{"formula": "SrMgO2", "sg": "P4/nmm", "xc": "PBEsol", "remark": "doubtful: two programs disagree under PBEsol", "wavenumber of the lowest-lying optical phonon at the Brillouin zone centre (negative if imaginary) [cm⁻¹]": 53.90}
{"formula": "PdInBi", "sg": "P63mc", "xc": "r2SCAN", "wavenumber of the lowest-lying optical phonon at the Brillouin zone centre (negative if imaginary) [cm⁻¹]": 35.82}
{"formula": "tetragonal Sb4AlNAs4", "sg": "I-4", "case": "+1% [110] uniaxial strain, lateral dimensions fixed", "xc": "PBEsol", "wavenumber of the lowest-lying optical phonon at the Brillouin zone centre (negative if imaginary) [cm⁻¹]": 49.30}
{"formula": "γ-TiCu", "sg": "P4/nmm", "case": "-2.4% biaxial strain in the (100) plane", "xc": "PBEsol", "wavenumber of the lowest-lying optical phonon at the Brillouin zone centre (negative if imaginary) [cm⁻¹]": 181.2}
{"formula": "Cu3Au-type Pt3Cd", "case": "constrained to the Pt3Ag lattice", "xc": "MACE-MPA-0 (machine-learned potential)", "wavenumber of the lowest-lying optical phonon at the Brillouin zone centre (negative if imaginary) [cm⁻¹]": 103.1}
{"formula": "rhombohedral InAl5P6", "sg": "R3", "case": "constrained to the InGa5P6 lattice", "xc": "PBEsol", "wavenumber of the lowest-lying optical phonon at the Brillouin zone centre (negative if imaginary) [cm⁻¹]": 78.71}
{"formula": "YIrCoSi2", "sg": "I-4m2", "xc": "PBEsol", "wavenumber of the lowest-lying optical phonon at the Brillouin zone centre (negative if imaginary) [cm⁻¹]": 141.9, "phonon-limited basal-plane resistivity at 300 K [μΩ cm]": 25.84, "c-axis electron-phonon resistivity at 300 K [μΩ cm]": 11.64, "electron-phonon coupling constant λ": 0.303, "conduction-electron mean free path at 300 K [nm]": 9.438}
{"formula": "tetragonal Cs2MoOBr5", "sg": "I4mm", "xc": "MACE-MPA-0 (machine-learned potential)", "wavenumber of the lowest-lying optical phonon at the Brillouin zone centre (negative if imaginary) [cm⁻¹]": -26.83}
{"formula": "Cu3PTe4", "sg": "P-43m", "xc": "r2SCAN", "remark": "metallic, and in good metals electrons carry most of the heat; the lattice part leaves out scattering by electrons, so may be too high", "wavenumber of the lowest-lying optical phonon at the Brillouin zone centre (negative if imaginary) [cm⁻¹]": 53.82, "average lattice thermal conductivity at 300 K [W m⁻¹ K⁻¹]": 5.868, "mean κ_lat of the monoisotopic crystal at T = 300 K [W m⁻¹ K⁻¹]": 5.954}
{"formula": "rhombohedral WSTe", "sg": "R3m", "case": "(0001) biaxial strain, ε∥ = +2%, ε⊥ = 0", "xc": "SevenNet-0+D3(BJ) (machine-learned potential)", "wavenumber of the lowest-lying optical phonon at the Brillouin zone centre (negative if imaginary) [cm⁻¹]": 20.55}
{"formula": "cubic LiZrRhGe", "sg": "F-43m", "xc": "PET-MAD-S 1.6 (machine-learned potential)", "wavenumber of the lowest-lying optical phonon at the Brillouin zone centre (negative if imaginary) [cm⁻¹]": 153.1}
{"formula": "cubic CrCo2Al", "sg": "Fm-3m", "xc": "PET-OMat-S (machine-learned potential)", "wavenumber of the lowest-lying optical phonon at the Brillouin zone centre (negative if imaginary) [cm⁻¹]": 222.8}
{"formula": "hexagonal AlB2", "sg": "P6/mmm", "case": "uniaxially strained by +1.2% along [11-20]", "xc": "LDA", "wavenumber of the lowest-lying optical phonon at the Brillouin zone centre (negative if imaginary) [cm⁻¹]": 288.2}
{"formula": "tetragonal CuAl3P2Se2", "sg": "P-4m2", "case": "+1% isotropic strain within the (001) plane", "xc": "r2SCAN", "wavenumber of the lowest-lying optical phonon at the Brillouin zone centre (negative if imaginary) [cm⁻¹]": 65.23}
{"formula": "trigonal Ga4AlBAs6", "sg": "P3m1", "xc": "PET-MAD-S 1.6 (machine-learned potential)", "wavenumber of the lowest-lying optical phonon at the Brillouin zone centre (negative if imaginary) [cm⁻¹]": 42.06, "average lattice thermal conductivity at 300 K [W m⁻¹ K⁻¹]": 19.66, "κph(300 K) perpendicular to the c axis [W m⁻¹ K⁻¹]": 21.24, "c-axis lattice thermal conductivity at 300 K [W m⁻¹ K⁻¹]": 16.50, "mean κ_lat of the monoisotopic crystal at T = 300 K [W m⁻¹ K⁻¹]": 19.97}
{"formula": "Ba2Y2AsP", "sg": "Imma", "case": "on the lattice of Ba2Sc2AsP", "xc": "r2SCAN", "wavenumber of the lowest-lying optical phonon at the Brillouin zone centre (negative if imaginary) [cm⁻¹]": -74.77}